Formula; Symmetry; Method; Result
Cu3Ni4; R3; DFT-PBEsol; "C13 121.8 GPa; C33 362.9 GPa; C44 72.83 GPa; largest on-site spin moment 0.364 μB; νH 0.321; aggregate compressional wave velocity VP 5.776 km/s"
Sr3Ga2O6; I4/mmm; DFT-PBEsol; "C13 64.47 GPa; C33 215.7 GPa; C44 58.60 GPa; νH 0.299"